Computed values

compound & system & method & remark & principal component of A(¹⁴N) with the smallest absolute value [MHz] & ¹⁴N principal hyperfine coupling constant (middle by magnitude) [MHz] & largest-magnitude principal value of the ¹⁴N hyperfine tensor [MHz] & core contribution to A$_{iso}$(¹⁴N) [MHz] \\
\hline
β-silicon nitride & titanium–hydrogen defect pair (Ti$_{Si}$–H$_{i}$), charge 0, spin 1/2, about Cs symmetry, nucleus: N with 2 Si at 1.67 Å and 1 Ti at 1.91 Å, 1.91 Å from the atom with the most spin & hybrid DFT (HSE06) & - & -2.79 & -4.99 & -6.79 & 0.07 \\
w-aluminum nitride & substitutional phosphorus on the nitrogen site (P$_{N}$), charge +3, spin 1/2, about C1 symmetry, nucleus: N with 4 Al at 1.83 to 1.91 Å, 3.19 Å from the atom with the most spin, mean of 2 alike & hybrid DFT (HSE06) & a lower, rearranged state exists & 4.34 & 4.36 & 16.4 & -3.89 \\
sinoite (disilicon dinitride oxide) & substitutional zinc on the silicon site (Zn$_{Si}$), charge +1, spin 3/2, about C1 symmetry, nucleus: N with 2 Si at 1.74 to 1.75 Å and 1 Zn at 1.97 Å, with the most spin, mean of 2 alike & hybrid DFT (HSE06) & not fully relaxed & -1.45 & -2.78 & 35.4 & -12.9 \\
α-gallium(III) nitride & nickel in an interstitial position (Ni$_{i}$), charge +2, spin 1, about C3v symmetry, nucleus: N with 4 Ga at 1.99 to 2.01 Å and 1 Ni at 2.32 Å, 2.32 Å from the atom with the most spin, mean of 3 alike & hybrid DFT (HSE06) & - & 6.74 & 6.75 & 13.0 & -1.68 \\